{"formula": "HfSi", "sg": "Cmmm", "case": "in the TiSi lattice", "xc": "DFT-PBEsol", "density of electronic states g(E) within roughly 0.2 eV on either side of the Fermi level [states/eV per atom]": 0.326, "average Fermi velocity [10⁵ m/s]": 6.891, "GH [GPa]": 104.2, "isotropic Young's modulus in the Voigt–Reuss–Hill (VRH) scheme [GPa]": 276.5, "Poisson's ratio (Hill)": 0.326, "longitudinal wave velocity of the polycrystalline aggregate [km/s]": 5.765}